Simulation summary

Calculations on ordered LiZnAs0.75P0.25 (space group P-43m) with DFT-PBE yield a calculated bandgap energy of 0.8 eV.